When a missing Ir atom in the fcc Ir(100) surface (in a larger cell of 175 sites, ideal cut) is calculated with DFT-PBEsol (remark: not checked against measurements), the formation energy referenced to the bulk is 0.86 eV. We ran rev-vdW-DF2 on an ordered monolayer of the alcohol C18H38O (R-OH → RO* + H*, R = octadecyl, H* on a surface anion) on alpha-phase Al₂O₃ with a clean exposed (0001) plane (2.56 molecules per nm², 1 per cell) (remark: this kind of calculation missed its lab check; such changes were mostly too negative) and found that its change in work function after coating, taken as the vacuum-level step with band bending neglected is 0.33 eV. We ran rev-vdW-DF2 on SiBr₃ adsorbed on C49 TiSi₂(021) with Si termination (a < c < b setting) (remark: some starts fell apart, so it may be short-lived) and found that its minimum Si(ads)-Si(surf) bond distance is 2.34 Å and its maximum Br-Si bond length within the adsorbate is 2.26 Å. We ran ωB97M-V//ωB97X-D3(BJ) on the gas-phase dissociation MoO2MeCl⁺ (rearranged) → Mo(O)MeCl⁺ + O (remark: not checked against measurements) and found that its 0 K dissociation energy is 5.35 eV. When one W atom on free-standing monolayer h-BN with a single B vacancy, at 4% biaxial tension is calculated with rev-vdW-DF2 on r²SCAN+rVV10 geometries (remark: the same calculation in r2SCAN+rVV10 missed its lab check), the binding energy at the global-minimum site with respect to the free atom, positive if bound is 11.06 eV, the energy at the top of the pass-through barrier, relative to the atom far from the sheet is -10.61 eV, the most favorable site energy, adatom on the perfect sheet as reference is -10.62 eV and the relative energy of the pass-through transition state (zero: adatom on pristine sheet) is -10.17 eV. We ran a mean-field microkinetic model on rev-vdW-DF2 (worse than guessing on published processes) on thermal ALD of CuAl2 on Al-terminated θ-CuAl2(001) from [CuI]3, then Al(C2H5)3 (doses: 10 Pa for 2 s then 100 Pa for 10 s, with 5 s purges) (remark: this model missed its lab check; growth from the precursor alone may be false; saturation is unsure, as dense layers rebuild the surface; unlimited, CVD-like growth from an endless supply of gas, off the film's composition, with solid C favoured; the amount may depend on the film's assumed reach) and found that its net growth per cycle of aluminum at a deposition temperature of 200 °C is 33 atoms/nm² and its net growth per cycle of copper at a deposition temperature of 200 °C is 36 atoms/nm². We ran DFT-r2SCAN on an In atom (neighbours O at 2.10, 2.12, 2.16, 2.23, 2.24 and 2.41 Å; nearest metal Zn at 2.95 Å; 4.71 Å from the defect) at an O vacancy (charge +1; the missing O was bonded to 1 Ga and 3 Zn; nearest metals Ga at 1.8 Å, Zn at 2.1 Å, Zn at 2.9 Å, Zn at 3.1 Å and Ga at 3.3 Å) in amorphous InGaZnO4 (cooled at 3 K/ps) (remark: a learned potential made the glass; it may ionize in a larger cell; this form is never the stable one in HSE06) and found that its l = 0 component of the spin population in the atom's PAW augmentation sphere is 0.002 electrons, its p-orbital spin population in the atom's PAW sphere is 0.001 electrons and its d-orbital spin population in the atom's PAW sphere is 0.000 electrons. We ran PBE0-D3(BJ) on r²SCAN+rVV10 geometries on one Ar atom in amorphous Si₄₀O₇₀ cell representing SiOₓ at x = 1.75 (at one cell's bottleneck, in a ring of 8 Si and 7 O atoms, centred 2.54 Å from the nearest atom of the undisturbed glass, closest contact Ar to O 2.77 Å) (remark: not checked against measurements; the glass is a bond-switching model) and found that its overall permeation barrier along the optimal minimum-energy path (MEP) through the glass, referenced to the isolated gas species is 0.51 eV and its activation energy for diffusion, from the most stable site to the top of the easiest path through the glass is 0.77 eV. When the reaction Zn(C2H5)2Cl* → Zn(C2H5)2* + Cl* on Ru(0001) is calculated with harmonic transition-state theory on optB88-vdW//rev-vdW-DF2 (remark: the same calculation in rev-vdW-DF2 missed its lab check on barriers; a reactant or product has no intact minimum; further bonds break past the saddle), the log10(k_1/s⁻¹), forward step, T = 200 °C is 11.4, the log10(k_1/s⁻¹), forward step, T = 300 °C is 11.7 and the log10(k_1/s⁻¹), forward step, T = 400 °C is 11.8. When the aqueous cleavage of the Si-N bond of SiF2-NH in the ring SiF2NH(SiH2NH)2 (a cluster model of silicon nitride) by HF with H3O⁺ (3 further explicit waters, etchant at 1 mol/L, its parts already together, associative path) is calculated with r²SCAN-D4/SMD//B3LYP-D4 (remark: this method missed its lab check), the ΔG(separated reactants → reactant complex) at 25 °C is 28.1 kJ/mol, the ΔG(INT1, adduct) at 25 °C relative to separated reactants is 10.1 kJ/mol, the Gibbs free energy of TS2 (2 H transfers) relative to the separated reactants at 25 °C is 20.0 kJ/mol, the Gibbs energy ΔG of the 2nd intermediate (addition complex) relative to the infinitely separated reactants at 25 °C is -15.2 kJ/mol, the Gibbs energy ΔG of the Si–N bond-breaking transition state TS3 at 25 °C referenced to infinitely separated reactants is -6.1 kJ/mol and the G(product complex) − G(separated reactants) at 25 °C is -83.2 kJ/mol. We ran r²SCAN+rVV10//rev-vdW-DF2 on the reaction Ru(cyclo[CCHCHCHCH])* → Ru* + cyclo[CCHCHCHCH]* on Ru/Si-terminated CsCl-type RuSi(110) (remark: this method puts whole depositions too far uphill) and found that its reaction energy with each species adsorbed separately is 1.18 eV. When gaseous Rh(EtCp)(CO) (name: carbonyl(ethylcyclopentadienyl)rhodium) is calculated with r²SCAN-D4//ωB97X-D3(BJ) (remark: not checked against measurements; lacks the spin-orbit correction), the anion vertical electron detachment energy (VEDE) is 1.82 eV. When the adsorbed product of the step SiMe3* → SiMe2* + Me* (earlier: SiMe3(NMe2) dissociates at its bond to NMe2) on clean Mo(110) (coverage 0.89 per nm²) is calculated with r²SCAN on r²SCAN+rVV10 geometries (remark: the product may have lower forms), the surface work function in the presence of the adsorbate is 3.59 eV. We ran RPBE//rev-vdW-DF2 on the formation of TaNBr* and HBr* from TaNBr₂* and H* on the nitrogen-terminated (10-11) facet of ε-TaN (remark: only an estimate, as no saddle converged; the top lies below the separated reactants or products) and found that its transition-state energy relative to the separately adsorbed reactants is 2.23 eV. When the reaction Al(CH3CH(CH2)CH3)2* + TaF5* → Al(CH3CH(CH2)CH3)2F* + TaF4* on Al-terminated Al3Ta(110) is calculated with harmonic transition-state theory on rev-vdW-DF2 (remark: this method missed its lab check on barriers), the log10 of the forward rate constant in s⁻¹ at 200 °C, per site at unit coverages is 12.3, the log10 of the forward rate constant in s⁻¹ at 300 °C, per site at unit coverages is 12.4, the log10 of the forward rate constant in s⁻¹ at 400 °C, per site at unit coverages is 12.4 and the log10 of the reverse rate coefficient in s⁻¹ per surface site at 300 °C, for unit coverages of the reacting species is 5.5. We ran rev-vdW-DF2 on the reaction (MeCp)* → cyclo[C(CH2)CHCHCHCH]* + H* on Rh(111) (remark: this method missed its lab check) and found that its energy barrier for the surface reaction from the adsorbed initial state is 0.38 eV. We ran PBE0-D3(BJ) on the gas-phase reaction Co(triaz)3 → Co(triaz)2 + triaz (triaz: 1,3-diisopropyltriazenido) (remark: not checked against measurements; the functionals disagree widely; a ground state's spin is unsure) and found that its bond-breaking enthalpy at 298 K is 170.1 kJ/mol and its ΔS of reaction at T = 298 K and p = 1 bar is 318 J/(mol K). When a Sr_Al center in AlN (charge -1) is calculated with DFT-r2SCAN, the q_Bader(N) averaged over 3 atoms 2.3 Å from the defect center is -2.31 e, the Bader partial charge q on one nitrogen atom lying 2.4 Å from the defect center is -2.33 e, the Bader partial charge q on one nitrogen atom lying 3.0 Å from the defect center is -2.40 e, the Bader partial charge q on one aluminum atom lying 3.1 Å from the defect center is 2.39 e and the q_Bader(Al) averaged over 11 atoms 3.2 Å from the defect center is 2.39 e. When a free-standing 0.77 nm diameter [001] nanowire of MoSi₂ (space group I4/mmm) (27 atoms per repeat, as Mo9Si18) is calculated with DFT-r2SCAN, the N(E_F) is 0.419 states/(eV atom). We ran DFT-HSE06 on Ga on Si's site in α-quartz SiO2 (space group P3221) (in its lowest form at each charge) (remark: the supercell may bias an open shell's anisotropy; not checked against measurements) and found that its change in defect formation energy at -1.5% volumetric strain under hydrostatic deformation, charge state 0 is 30 meV, its change in defect formation energy at +1.5% volumetric strain under hydrostatic deformation, charge state 0 is -28 meV, its strain-induced shift in formation energy under -2% in-plane biaxial strain on (001), charge state q = 0 is 89 meV, its strain-induced shift in formation energy under +2% in-plane biaxial strain on (001), charge state q = 0 is -88 meV, its strain-induced shift in formation energy for the lowest-energy defect orientation, uniaxial stress along [100], -1% strain, q = 0 is 4 meV and its strain-induced shift in formation energy for the lowest-energy defect orientation, uniaxial stress along [100], +1% strain, q = 0 is -32 meV. When an In atom (bonded to 6 O; 2.61 Å from the defect) at interstitial H (charge +1; as a hydroxyl; nearest metals In at 2.4 Å, Zn at 2.5 Å, In at 2.6 Å, Zn at 2.9 Å and In at 3.2 Å) in amorphous In-Zn oxide (In:Zn = 5:1) is calculated with LAK on r²SCAN geometries (remark: such values missed their lab check, which had only other elements; a learned potential made the glass), the ¹¹⁵In NMR quadrupolar coupling parameter C_Q is 113 MHz. When the reaction CH2CHCH* → CH2CHC* + H* on Si-terminated PtSi(011) (axes b < a < c) is calculated with rev-vdW-DF2 (remark: not checked against measurements), the reaction energy with each species adsorbed separately is 1.07 eV. We ran r²SCAN-D4//ωB97X-D3(BJ) on the reactant complex of the gas-phase abstraction Ru(C2H5)Cp(CO)2 + NH2 → Ru(C2H4)Cp(CO)2 + NH3 (doublet) (remark: not checked against measurements) and found that its enthalpy relative to the separated reactants at 298 K is -9.4 kJ/mol. When a Nᵢ center in ZnO (net spin 0 μB at charge +3 and 1 μB at charge +2) is calculated with HISS (remark: the same atoms are lower as another defect; one charge is never the lowest (negative U); from an extrapolated curve; such barriers missed their lab check, and real ones can be far lower), the classical electron capture barrier at charge +3 from the configuration coordinate diagram is 0.09 eV. We ran PBE0-D3(BJ)//ωB97X-D3(BJ) on the gas-phase dissociative electron attachment e⁻ + SiMeEt → SiMe + C2H5⁻ (remark: not checked against measurements) and found that its 0 K thermochemical threshold energy is 3.25 eV. When yttrium-doped Hf₀.₅Zr₀.₅O₂ in the polar Pca2_1 phase, Y on 6.25% of cation sites with compensating V_O on 1.56% of O sites (clamped to the polar phase's (001) plane at +1% biaxial strain, in its own lowest orientation, one quasi-random Hf15Zr15Y2O63 cell) is calculated with r²SCAN+rVV10, the effective coordination number of O is 3.4 and the mean bond length at O sites is 2.143 Å. When the α-PbO₂ form of TiO₂ co-doped on the Ti sublattice with 1 Pb and 2 Ta per 8 formula units (lowest arrangement found, stress-free) is calculated with DFT-PBEsol (remark: the same calculation in r2SCAN+rVV10 missed its lab check; the α-PbO2-type cell is partly reconstructed; these methods wrongly put other TiO2 phases below rutile; the α-PbO2-type cell's phonons weren't tested), the total energy with respect to the rutile phase is -76.7 meV per formula unit. When the etch step (*Si)2(*SiH)SiH + HBr(g) → (*Si)2SiHBr + *SiH2 (HBr breaking the Si-Si dimer bond) on H-terminated Si(100)-(2×1), one H per dimer atom (1.18 nm² cell) is calculated with r²SCAN+rVV10, the r(Si-Br) at the TS, bond formed is 3.30 Å, the r(Si-H) at the TS, bond formed is 1.72 Å, the bromine-hydrogen distance in the transition-state geometry, for the bond that breaks is 2.08 Å, the Si-Si distance at the transition state, a bond that the reaction breaks is 2.91 Å and the lower bound for the TS imaginary mode (magnitude) is 519 cm-1. We ran r²SCAN with half a core hole on an O atom (neighbours In at 2.11 Å (which has 5 O), In at 2.19 Å (6 O), In at 2.24 Å (5 O), In at 2.33 Å (6 O)) in amorphous In-Ga-Zn-O (In:Ga:Zn = 10:1:1) (defect-free, quenched sample 1, 1 eV broadening, energy scale calibrated to ZnO's measured peak) (remark: such values missed their lab check; a learned potential made the glass) and found that its O K-edge XANES onset energy at σ = 0.25 Mb is 531.19 eV, its center of gravity of the O K-edge absorption from 528 to 548 eV is 538.22 eV, its E_peak (O K-edge XAS, peak 1 of 2) is 533.7 eV and its O K-edge absorption peak energy (2nd of 2 peaks) is 538.0 eV. When the reactant complex (RC) for the insertion reaction NbCl₅ + SiF₂ → Nb(SiClF₂)Cl₄ in the gas phase (singlet) is calculated with ωB97X-D3(BJ), the entropy minus the summed entropies of the isolated reactants, all at 1 bar and 298 K is -154.0 J/(mol K), the additional inter-reactant Nb–F bond distance is 2.21 Å, the MBO(Nb–F) for the additional bond between reactants 1 and 2 is 0.28 and the Hirshfeld group charge Q of the atoms originating from the first reactant is 0.07 e. When wurtzite-structure GaN ((0001) film at -2% biaxial strain) is calculated with DFT-r2SCAN (remark: not checked against measurements), the κ_⊥ (static, perpendicular to c, fixed strain) is 9.09 and the ε_zz (static, z ∥ c) at constant strain is 10.40. We ran DFT-r2SCAN on anion-doped polar o-Hf₀.₅Zr₀.₅O₂ with 6.25% of the anion sites occupied by N and 3.12% of the O sites vacant as charge compensation (stress-free, one quasi-random Hf16Zr16O58N4 cell, uniform polarization reversal with the polar and spacer layers swapping roles) (remark: the same calculation in r2SCAN+rVV10 missed its lab check; real films switch at far lower fields) and found that its intrinsic coercive field for forward switching, from the steepest slope of the energy path is 5.9 MV/cm and its intrinsic E_c from the steepest slope of the path (backward) is 3.1 MV/cm.